(1 0 0) LaPtGa3 surface [I4mm, no. 107], film thickness 4.3 Å by DFT (PBEsol) → electron work function 4.19 eV
Nb2Ru, thin (001)-oriented layer, thickness ~10 Å, Ta replacing the outermost Nb atoms by DFT (r2SCAN) → electron work function 4.24 eV
(1 0 0) SrIrSi surface [P4/nmm, no. 129], film thickness 10.2 Å by hybrid DFT (HSE06) → electron work function 3.19 eV
(1 1 0) PdAgZn2 surface [Fm-3m, no. 225], film thickness 8.7 Å by hybrid DFT (HSE06) → electron work function 4.62 eV